Calculated properties

ScRu₂BP in #63; DFT (PBEsol); bulk modulus B_0 206 GPa
Ag₃Mn₃VS₈ in #166, +1.5% (0001) biaxial strain, out-of-plane dimension fixed; SevenNet-l3i5 (machine-learned potential); strain energy per atom 3.766 meV atom⁻¹; average of the two in-plane principal stresses (tension taken as positive) 2.095 GPa
AlPbSb in P-3m1; DFT (r2SCAN); mass per unit volume 5.817 g cm⁻³; mean nearest-neighbour distance 2.751 Å; unit cell dimension a 4.529 Å; cell length c 11.44 Å; ⟨d⟩ from the Pb site to its 4 NNs 2.914 Å
Cr₂MoVN₄ in #187, -2.25% (0001) biaxial strain; PBEsol+DMFT; largest long-lived d-shell local moment in the paramagnetic state 0.430 μ_B; largest instantaneous d-electron local moment 1.906 μ_B; quasiparticle mass enhancement 1.462
Hf2Ti2Cd2AlGa in Pmm2; DFT (PBEsol); volume 17.8 Å^3/atom
CaInVF₆ in #149, under uniaxial strain of +1% in the [0001] direction; PET-OMat-S (machine-learned potential); volume 18.7 Å^3/atom
VCoGe₂ in #129, +0.5% (001) biaxial strain; DFT (r2SCAN); volume 13.5 Å^3/atom
Y₂MgAl in #123; PET-OMat-S (machine-learned potential); shear modulus (VRH average) 27.65 GPa; isotropic Young's modulus in the Voigt–Reuss–Hill (VRH) scheme 70.05 GPa; elastic constant C11 67.48 GPa; elastic constant C12 42.75 GPa; elastic constant C13 43.02 GPa; elastic constant C33 58.88 GPa
87R-SiC, under uniaxial strain of -0.75% in the [11̄00] direction; hybrid DFT (HSE06); unit cell dimension a 3.058 Å; cell length c 218.8 Å; mass per unit volume 3.255 g cm⁻³; mean nearest-neighbour distance 1.874 Å; minimum distance from Si to its nearest neighbors 1.873 Å; longest Si bond length in the first coordination shell 1.890 Å [experimental value: unstrained SiC (87R, R3m): a = 3.08, c = 219.1 Å; unstrained SiC (alpha, P63mc): density = 3.15 g/cm³ (single crystal)]
PtNi7 in Cmmm, +1.6% biaxial strain in the (001) plane; DFT (PBEsol); longest Ni bond length in the first coordination shell 2.624 Å; strain component in the direction normal to (001) -1.995 %
Sb₄Se₃ in #166; PET-OMAD-S+D3(BJ) (machine-learned potential); elastic constant C44 39.74 GPa; Poisson's ratio from the Hill-averaged bulk and shear moduli 0.326
PtCoNi in P3m1; PBEsol+SOC; density of states within about 0.2 eV of the Fermi energy 1.110 states/eV per atom; largest atomic spin magnetic moment 1.848 μ_B; highest atom-resolved orbital moment m_L in absolute value 0.095 μ_B
Nb2WReS8 in Pmm2, Pmm2 order with 57% unlike pairs; hybrid DFT (HSE06) (remark: doubtful: it includes the strain energy of another functional's geometry); energy relative to the Pmm2 ordering with 0% unlike pairs -120.2 meV atom⁻¹
LaCuGe in #194; TM (remark: doubtful: it includes the strain energy of another functional's geometry); formation energy from the elements -0.69 eV/atom
CoCu₃ in #63, +−+− spin arrangement; DFT (PBEsol); mean nearest-neighbour distance 2.438 Å
CoRh₃Bi₄S₄ in #146; hybrid DFT (HSE06); theoretical energy band gap 0.93 eV